DFT results

DFT-r2SCAN run on Hf2Ru5B2Sb [P4/mbm] finished: V_zz at the Hf nucleus = 9.92 ×10²¹ V/m², Hf quadrupolar asymmetry parameter η_Q = 0.56, absolute value of eQV_zz/h at the hafnium nucleus = 809 MHz, position of the highest-frequency peak in the hafnium NQR spectrum = 168 MHz, V_zz at the B nucleus = 0.15 ×10²¹ V/m², B quadrupolar asymmetry parameter η_Q = 0.94
DFT-r2SCAN run on CuMgSr6 [#38] finished: density = 2.77 g/cc
r2SCAN+U run on RuCrCuO6 [#9] finished: E_f = -1.22 eV atom⁻¹
DFT-r2SCAN run on GaMoTi6 [#187] finished: net magnetization = 0.00 μB per atom
r2SCAN+U run on Cs2CrCl5·4H2O [#15] finished: compression modulus = 14 GPa
DFT-r2SCAN run on Zn6Pd3Sr2 [#189] finished: density of states at the Fermi level = 0.39 per eV per atom
DFT-r2SCAN run on LaBa7 [#225] finished: 5d-projected local density of states at the Fermi level per eV per barium atom = 0.70, 5d-projected local density of states at the Fermi level per eV per lanthanum atom = 1.83, 4f-projected local density of states at the Fermi level per eV per lanthanum atom = 0.044
DFT-r2SCAN run on ZnAu2CuMg2Sc2 [#115] finished: V_zz at the Zn nucleus = -0.06 ×10²¹ V/m², Zn quadrupolar asymmetry parameter η_Q = 0.00, absolute value of eQV_zz/h at the zinc nucleus = 0.181 MHz, position of the highest-frequency peak in the zinc NQR spectrum = 0.054 MHz